Relaxed structures from a DFT study of these cases:
- Ag on Hf's site in HfB2 (P6/mmm)
- Ag on B's site in HfB2 (P6/mmm)
- interstitial Ag in HfB2 (P6/mmm)
- an added Ag atom in HfB2 (P6/mmm)
- dissolved Ag in HfB2 (P6/mmm)
- Ag migration by the interstitial mechanism in HfB2 (P6/mmm)
- Ag migration by the vacancy mechanism in HfB2 (P6/mmm)

They can include metastable forms and reference structures, such as a clean host or a free molecule. Learned potentials proposed many of the starting structures, and made any amorphous part.

The perfect supercell (128 B and 64 Hf atoms), relaxed in r2SCAN:
192
Lattice="-6.2731 -10.8653 0 -12.5461 0 0 0 0 -13.9173" pbc="T T T"
B -17.253 -9.957 -12.179
B -14.116 -9.957 -12.179
B -10.979 -9.957 -12.179
B -7.843 -9.957 -12.179
B -15.685 -9.053 -12.179
B -12.549 -9.053 -12.179
B -9.412 -9.053 -12.179
B -6.276 -9.053 -12.179
B -15.684 -7.241 -12.179
B -12.548 -7.241 -12.179
B -9.411 -7.241 -12.179
B -6.275 -7.241 -12.179
B -14.117 -6.336 -12.179
B -10.981 -6.336 -12.179
B -7.844 -6.336 -12.179
B -4.707 -6.336 -12.179
B -14.116 -4.525 -12.179
B -10.979 -4.525 -12.179
B -7.843 -4.525 -12.179
B -4.707 -4.525 -12.179
B -12.549 -3.62 -12.179
B -9.412 -3.62 -12.179
B -6.276 -3.62 -12.179
B -3.139 -3.62 -12.179
B -12.548 -1.808 -12.179
B -9.411 -1.808 -12.179
B -6.275 -1.808 -12.179
B -3.138 -1.808 -12.179
B -10.981 -0.903 -12.179
B -7.844 -0.904 -12.179
B -4.707 -0.904 -12.179
B -1.571 -0.904 -12.179
Hf -15.685 -10.863 -10.439
Hf -12.548 -10.863 -10.439
Hf -9.412 -10.863 -10.439
Hf -6.275 -10.863 -10.439
Hf -14.117 -8.147 -10.439
Hf -10.98 -8.147 -10.439
Hf -7.843 -8.147 -10.439
Hf -4.707 -8.147 -10.439
Hf -12.548 -5.43 -10.439
Hf -9.412 -5.43 -10.439
Hf -6.275 -5.43 -10.439
Hf -3.139 -5.43 -10.439
Hf -10.98 -2.714 -10.439
Hf -7.843 -2.714 -10.439
Hf -4.707 -2.714 -10.439
Hf -1.57 -2.714 -10.439
B -17.253 -9.957 -8.699
B -14.116 -9.957 -8.699
B -10.979 -9.957 -8.699
B -7.843 -9.957 -8.699
B -15.685 -9.053 -8.699
B -12.549 -9.053 -8.699
B -9.412 -9.053 -8.699
B -6.276 -9.053 -8.699
B -15.684 -7.241 -8.699
B -12.548 -7.241 -8.699
B -9.411 -7.241 -8.699
B -6.275 -7.241 -8.699
B -14.117 -6.336 -8.699
B -10.981 -6.336 -8.699
B -7.844 -6.336 -8.699
B -4.707 -6.336 -8.699
B -14.116 -4.525 -8.699
B -10.979 -4.525 -8.699
B -7.843 -4.525 -8.699
B -4.706 -4.525 -8.699
B -12.549 -3.62 -8.699
B -9.412 -3.62 -8.699
B -6.276 -3.62 -8.699
B -3.139 -3.62 -8.699
B -12.548 -1.808 -8.699
B -9.411 -1.808 -8.699
B -6.275 -1.808 -8.699
B -3.138 -1.808 -8.699
B -10.981 -0.903 -8.699
B -7.844 -0.903 -8.699
B -4.707 -0.904 -8.699
B -1.571 -0.903 -8.699
Hf -15.685 -10.863 -6.96
Hf -12.548 -10.863 -6.96
Hf -9.412 -10.863 -6.96
Hf -6.275 -10.863 -6.96
Hf -14.117 -8.147 -6.96
Hf -10.98 -8.147 -6.96
Hf -7.843 -8.147 -6.96
Hf -4.707 -8.147 -6.96
Hf -12.548 -5.431 -6.96
Hf -9.412 -5.43 -6.96
Hf -6.275 -5.43 -6.96
Hf -3.139 -5.43 -6.96
Hf -10.98 -2.714 -6.96
Hf -7.843 -2.714 -6.96
Hf -4.707 -2.714 -6.96
Hf -1.57 -2.714 -6.96
B -17.253 -9.957 -5.22
B -14.116 -9.957 -5.22
B -10.979 -9.957 -5.22
B -7.843 -9.957 -5.22
B -15.685 -9.053 -5.22
B -12.549 -9.053 -5.22
B -9.412 -9.053 -5.22
B -6.276 -9.053 -5.22
B -15.684 -7.241 -5.22
B -12.548 -7.241 -5.22
B -9.411 -7.241 -5.22
B -6.275 -7.241 -5.22
B -14.117 -6.336 -5.22
B -10.981 -6.336 -5.22
B -7.844 -6.336 -5.22
B -4.707 -6.336 -5.22
B -14.116 -4.525 -5.22
B -10.979 -4.525 -5.22
B -7.843 -4.525 -5.22
B -4.706 -4.525 -5.22
B -12.549 -3.62 -5.22
B -9.412 -3.62 -5.22
B -6.276 -3.62 -5.22
B -3.139 -3.62 -5.22
B -12.548 -1.808 -5.22
B -9.411 -1.808 -5.22
B -6.275 -1.808 -5.22
B -3.138 -1.808 -5.22
B -10.981 -0.903 -5.22
B -7.844 -0.904 -5.22
B -4.707 -0.903 -5.22
B -1.571 -0.903 -5.22
Hf -15.685 -10.863 -3.481
Hf -12.548 -10.863 -3.48
Hf -9.412 -10.863 -3.481
Hf -6.275 -10.863 -3.481
Hf -14.117 -8.147 -3.48
Hf -10.98 -8.147 -3.48
Hf -7.843 -8.147 -3.481
Hf -4.707 -8.147 -3.48
Hf -12.548 -5.43 -3.481
Hf -9.412 -5.431 -3.481
Hf -6.275 -5.43 -3.48
Hf -3.139 -5.43 -3.481
Hf -10.98 -2.714 -3.481
Hf -7.843 -2.714 -3.481
Hf -4.707 -2.714 -3.481
Hf -1.57 -2.714 -3.481
B -17.253 -9.957 -1.741
B -14.116 -9.957 -1.741
B -10.979 -9.957 -1.741
B -7.843 -9.957 -1.741
B -15.685 -9.053 -1.741
B -12.549 -9.053 -1.741
B -9.412 -9.053 -1.741
B -6.276 -9.053 -1.741
B -15.684 -7.241 -1.741
B -12.548 -7.241 -1.741
B -9.411 -7.241 -1.741
B -6.275 -7.241 -1.741
B -14.117 -6.336 -1.741
B -10.981 -6.336 -1.741
B -7.844 -6.336 -1.741
B -4.707 -6.336 -1.741
B -14.116 -4.525 -1.741
B -10.979 -4.525 -1.741
B -7.843 -4.525 -1.741
B -4.706 -4.525 -1.741
B -12.549 -3.62 -1.741
B -9.412 -3.62 -1.741
B -6.276 -3.62 -1.741
B -3.139 -3.62 -1.741
B -12.548 -1.808 -1.741
B -9.411 -1.808 -1.741
B -6.275 -1.808 -1.741
B -3.138 -1.808 -1.741
B -10.981 -0.904 -1.741
B -7.844 -0.903 -1.741
B -4.707 -0.904 -1.741
B -1.571 -0.903 -1.741
Hf -15.685 -10.863 -0.001
Hf -12.548 -10.863 -0.001
Hf -9.412 -10.863 -0.001
Hf -6.275 -10.863 -0.001
Hf -14.117 -8.147 -0.001
Hf -10.98 -8.147 -0.001
Hf -7.843 -8.147 -0.001
Hf -4.707 -8.147 -0.001
Hf -12.548 -5.43 -0.001
Hf -9.412 -5.43 -0.001
Hf -6.275 -5.43 -0.001
Hf -3.139 -5.43 -0.001
Hf -10.98 -2.714 -0.001
Hf -7.843 -2.714 -0.001
Hf -4.707 -2.714 -0.001
Hf -1.57 -2.714 -0.001
